Computed values

With transition-state theory on rev-vdW-DF2//r²SCAN+rVV10, we obtain for hexamethyldisilazane adsorbed on amorphous Si3N4 with 4.3 NH2 and 4.3 NH per nm² (1.16 nm² cell, gas at 10 Pa) (remark: not checked against measurements; one patch of a glass that a learned potential made; the slab has a lower form) a log10 of the equilibrium fractional coverage by the intact molecule at 250 °C, ignoring reactions of -7.8.

With r²SCAN with semicore states, we obtain for an O atom (bonded to 2 In, 1 Ga and 1 Zn at 1.85 to 2.43 Å) in amorphous-phase InGaZnO₄ (non-defective cell, melt-quench realization 6) (remark: such values missed their lab check; a learned potential made the glass) a ¹⁷O quadrupole coupling constant (C_Q) of 2.79 MHz.

Calculations on vacancy-compensated Be-doped Pca2₁ Hf₀.₅Zr₀.₅O₂, Be on 3.12% of cation sites and vacancies on 1.56% of O sites (all stresses relaxed to zero, one SQS model Zr₁₆Hf₁₅BeO₆₃, homogeneous (not domain-wall) switching with polar and spacer layers swapped) with DFT-PBEsol (remark: not checked against measurements) yield a reaction energy of polarization switching, E_final − E_initial, without dopant rearrangement of 5.3 meV per formula unit and a spontaneous polarisation along c, taken as half the switched charge of 47.9 μC/cm2.

With DD-r²SCAN, we obtain for a substitutional fluorine impurity at the oxygen site (FO) in anatase (titania) (charge-state-specific ground-state geometry) (remark: not checked against measurements) a lowest eigenvalue of the elastic dipole tensor in charge state +1, with the Fermi level at the VBM (positive for lattice expansion) of 2.1 eV, a middle eigenvalue of the elastic dipole tensor, charge state +1, EF at the valence band maximum (positive for lattice expansion) of 2.6 eV and a P_max(q = +1, EF = E_VBM), largest eigenvalue of the elastic dipole tensor (positive = expansion) of 2.7 eV.

With RPBE, we obtain for Au_5 cluster adsorbed on Mo(110) (lowest-lying isomer found, unreacted with the support) (remark: the same calculation in r2SCAN+rVV10 missed its lab check; a larger cell may hold a lower, longer shape) a dissociation energy for loss of one atom as an isolated adatom of 0.05 eV.

With LAK + Landauer transport, we obtain for the fcc Rh(111) / D022 Al3Nb(112) junction (stacking from bottom to top, 13:3 coincidence cell, strain ≤ 2.4%, close-packed rows rotated by 21° from one crystal to the next) (remark: the same calculation in r2SCAN missed its lab check on sharp joins of pure metals; an idealized interface; sensitive to the cell, as the crystal has few channels) a specific resistance (resistance × area) of 10.1 fΩ m², a mean electron reflection probability for incidence from the lower Rh of 97.1 %, a mean interface reflection probability for electrons from the upper Al₃Nb of 30.2 % and a Landauer conductance per unit area of 0.06334 ×10¹⁵ S/m².

Calculations on one CO molecule in vitreous Si₄O₅N₂ (site: one cell's bottleneck, ring: 7 Si, 1 N, 6 O, center to nearest atom of undisturbed glass: 2 Å, shortest contact: C–N 2.20 Å) with r²SCAN+rVV10 (remark: a learned potential made the glass; for the intact gas, which may also react with the glass) yield a distance covered in the barrier-crossing hop of 3.2 Å, a largest net host-atom displacement for the hop across the barrier of 0.3 Å, a diffusion barrier of that individual hop from its less stable site, with coarser settings of 0.01 eV and a single-hop migration barrier from the deeper site (coarser settings) of 1.96 eV.

Calculations on 2H-phase WS₂ (P63/mmc) with 1% Br-for-S substitution (dopant concentration 3.7×10²⁰ cm⁻³) (bulk layered compound, periodic impurities in the neutral charge state, lattice vectors from r2SCAN+rVV10 before doping, SOC off) with TASK on r²SCAN+rVV10 geometries (remark: not checked against measurements; its carriers are neither clearly free nor bound) yield a total moment μ_tot per dopant of 0.91 Bohr magnetons, an on-site magnetic moment of bromine of 0.04 Bohr magnetons and a magnetic moment on the ligands of Br of 0.59 Bohr magnetons.

With RPBE + dilute-defect thermodynamics, we obtain for Cu3Al (Pmmn) (0.2 at.% excess Al, with the a axis shorter than b) (remark: the same calculation in r2SCAN missed its lab check on diffusion in compounds) an effective activation energy for diffusion via Al vacancies along the b axis at 300 °C (formation + migration) of 2.31 eV, an effective activation energy for diffusion via Cu vacancies along the b axis at 300 °C (formation + migration) of 1.53 eV, an effective activation energy for diffusion along b via the Cu antisite-vacancy pair at 300 °C (formation + migration) of 2.71 eV and an apparent activation energy for b-axis diffusion at 300 °C, Cu interstitial mechanism, formation plus migration of 2.94 eV.

With r²SCAN+rVV10, we obtain for the etch step (*Si)2SnCl2 → the surface without it + SnCl2(g) (SnCl2 leaving; once the site has reacted with 1 Cl2; Sn in place of the reacting Si atom) on Si(100)-(2×1), with one Cl on each dimer atom (1.18 nm² cell) (remark: includes the strain of a crowded layer; its k-points omit Γ, so the gap may be too wide) a HOMO level of the slab before the etch step (E_vac = 0) of -6.19 eV, a position of the slab's lowest empty level prior to reaction, with the vacuum level set to zero of -4.85 eV, a highest occupied energy level of the slab relative to vacuum after the reaction step and removal of any gaseous product of -6.24 eV and a lowest unoccupied orbital energy ε_LUMO of the slab relative to E_vac (post-step, any volatile product removed) of -5.26 eV.

With harmonic transition-state theory on RPBE//rev-vdW-DF2, we obtain for Si₃H₈(ads) → SiH₃SiHSiH₃(ads) + H(ads) on Si-terminated Mo₃Si(110) (remark: an adsorbate has partly split; it probably has a faster way to split) a log10 of the reverse reaction rate per site in s⁻¹ at unit coverages and 300 °C of 6.3.

With PBEsol on rescaled r²SCAN geometries, we obtain for the substitutional W-P pair (both on Cu sites) in copper (Cu) (Fm3̄m, No. 225) (108-site cell, d_pair = 2.44 Å, site-to-site distance 2.53 Å, 4 host neighbors in common) (remark: the same calculation in r2SCAN missed its lab check on indium's pairs in Cu and Ag) a pair binding energy (positive when binding is favorable) of 0.369 eV.

With HSE06 on r²SCAN geometries, we obtain for an In atom (bonded to 5 O and 1 H; to 6 O without the defect; 2.33 Å from the defect) at an O vacancy holding two H (charge +2; as one H on metal and a hydroxyl; the missing O was bonded to 4 In; nearest metals In at 2.1 Å, In at 2.2 Å, In at 2.3 Å, In at 2.6 Å and In at 3.6 Å) in amorphous ternary oxide containing indium and gallium in a mole ratio of 2 to 1 (remark: such values missed their lab check, which had only other elements; a learned potential made the glass) an indium-115 quadrupolar coupling C_Q of 240 MHz.

With PBE0-D3(BJ)//ωB97X-D3(BJ), we obtain for the gas-phase dissociation GaH2(NEt2) → GaH(NEt2) + H (remark: not checked against measurements) a ΔE_diss(0 K) of 3.32 eV.

With CCSD(T)//ωB97X-D3(BJ), we obtain for the gas-phase ion-pair formation e⁻ + AlH3(PMe3) → AlH3⁻ + PMe3⁺ + e⁻ (remark: not checked against measurements) a thermochemical onset at 0 K of 8.57 eV.

Calculations on the (120) twin boundary in m-HfO₂ with DFT-PBEsol (remark: not checked against measurements; a lower structure may exist) yield a grain boundary energy of 1.441 J/m².

With optB88-vdW//r²SCAN+rVV10, we obtain for (diethylamino)trimethylsilane adsorbed on clean Ru(0001) (1.01 nm² surface unit cell) (remark: not checked against measurements) a molecular adsorption energy, E(surface + molecule) − E(surface) − E(molecule) of -1.05 eV.

With CCSD(T)//PBE0-D3(BJ), we obtain for the gas-phase reaction CH3NHCHCH2 → CH2CHNH + CH3 a 298 K enthalpy of reaction of 293.3 kJ/mol.

With ωB97M-V//ωB97X-D3(BJ), we obtain for gaseous HfO(OH) (name: hydroxooxohafnium) an energy change of the cation on relaxation from the neutral geometry of -0.13 eV and an energy of the optimised anion relative to the vertically formed anion of -0.04 eV.

With LAK on r²SCAN geometries, we obtain for an In atom (bonded to 4 O; to 5 O without the defect; 3.74 Å from the defect) at an O vacancy (charge +2; the missing O was bonded to 2 In, 1 Ga and 1 Zn; nearest metals Zn at 2.0 Å, In at 2.3 Å, In at 2.4 Å, Ga at 2.5 Å and Ga at 2.7 Å) in amorphous indium gallium zinc oxide with an atomic ratio of In:Ga:Zn = 4:2:3 (remark: such values missed their lab check, which had only other elements; a learned potential made the glass) an indium-115 quadrupolar coupling C_Q of 171 MHz.

With r²SCAN+rVV10, we obtain for a substitutional bromine impurity at the selenium site (BrSe) in cristobalite-like germanium diselenide (I4̄2d, No. 122) a Bader charge of the Br atom in charge state +1 of -0.39 e and a Bader charge of the Br atom in charge state -1 of -0.44 e.

Calculations on rock-salt palladium hydride (at the r2SCAN equilibrium geometry) with DFT-HSE06 (remark: the lattice has imaginary phonons at 295 K in one or more functionals) yield a ρλ at constant λ of 9.00 ×10⁻¹⁶ Ω m².

With rev-vdW-DF2, we obtain for AlH₃(ads) on RhAl(110) with Al/Rh termination a minimum bond length from adsorbed-species aluminum to surface rhodium of 2.44 Å, a shortest adsorbate-surface Al-Al bond length of 2.96 Å, a minimum bond length from adsorbed-species hydrogen to surface rhodium of 1.65 Å and a length of the longest Al-H bond within the adsorbed species of 2.02 Å.

With DFT-r2SCAN, we obtain for Si3Ge (P-4m2) with In on 1.56% of the Ge sites (1.9×10²⁰ cm⁻³) (ordered alloy, periodic array of neutral dopants, at the undoped r2SCAN lattice, no spin-orbit coupling) (remark: not checked against measurements) a rigid-band Fermi energy measured downward from the valence band edge of the dopant-free host at matched hole density of 0.124 eV and a rigid-band density of states at the Fermi level of the undoped host at the same hole concentration of 2.6e+21 per eV per cm³.

Calculations on the gas-phase ion-pair formation e⁻ + Ru(allyl)I → RuI⁻ + allyl⁺ + e⁻ with ωB97M-V//ωB97X-D3(BJ) (remark: not checked against measurements) yield a thermochemical onset at 0 K of 9.49 eV.

Calculations on CH₃NHCH(ads) → CH₃NHC(ads) + H(ads) on the Ir(111) surface with r²SCAN+rVV10//rev-vdW-DF2 (remark: the same calculation in rev-vdW-DF2 missed its lab check) yield an Ea from the adsorbed reactant of 0.70 eV.

With ωB97M(2)//PBE0-D3(BJ), we obtain for the gas-phase reaction PH2(nPr) → PH2 + nPr a DH_298 (bond dissociation enthalpy) of 300.5 kJ/mol.

Calculations on the hydrogen-oxygen pair (Hᵢ–O_C) in 4H-silicon carbide (4H polytype, charge 0, spin 1/2, on the quasi-cubic site of C, about C1 symmetry, nucleus: Si with 1 H at 1.74 Å and 3 C at 1.86 to 1.89 Å, with the most spin) with PBEsol on HSE06 geometries (remark: this charge is never the stable one; the isotropic part lacks core polarization) yield an isotropic HFCC of ²⁹Si of -318 MHz and a ²⁹Si anisotropic hyperfine parameter b (with A∥ = a + 2b) of -37.2 MHz.

Calculations on the reaction NiCp(NO)* → Ni(cyclo[CCHCHCHCH])(NO)* + H* on Ni(111) with harmonic transition-state theory on optB88-vdW//rev-vdW-DF2 (remark: the same calculation in rev-vdW-DF2 missed its lab check on barriers; a ligand is bound by another atom than usual) yield a log10 of the reverse reaction rate per site in s⁻¹ at unit coverages and 300 °C of 2.4.

With PBE0-D3(BJ), we obtain for the gas-phase reaction Ru(dmap)3 → Ru(dmap)2 + dmap (dmap: 1-dimethylamino-2-propoxo) (remark: not checked against measurements; a ground state's spin is unsure) a DH_298 (bond dissociation enthalpy) of 240.6 kJ/mol and a reaction entropy at a temperature of 298 K and a pressure of 1 bar of 252 J/(mol K).

Calculations on an In atom (bonded to 6 O; 3.99 Å from the defect) at an O vacancy holding one H (charge +1; as H on metal; the missing O was bonded to 3 In and 1 Zn; nearest metals In at 1.9 Å, In at 2.5 Å, Zn at 2.6 Å, In at 2.7 Å and In at 3.3 Å) in amorphous indium gallium zinc oxide with an atomic ratio of In:Ga:Zn = 2:1:1 with HSE06 on r²SCAN geometries (remark: such values missed their lab check, which had only other elements; a learned potential made the glass; includes a lasting rearrangement of the glass) yield an indium-115 quadrupolar coupling C_Q of -265 MHz.

With r²SCAN+rVV10, we obtain for a surface N atom (bonded to 3 Al, and to Si of the adsorbate; 0.2 Å above the adsorbate-free surface's top heavy atom) beside reacted SiMe3(NMe2) (split into C4H12NSi (on Al and N) and CH3 (on Al)) on AlN(101̄0) (clean surface) (1.08 nm⁻² coverage) (remark: other products may be lower) a shortest N–Al bond length of 1.95 Å, a length of the longest nitrogen–aluminum bond of 2.00 Å and a nitrogen–silicon bond distance to the adsorbate of 1.75 Å.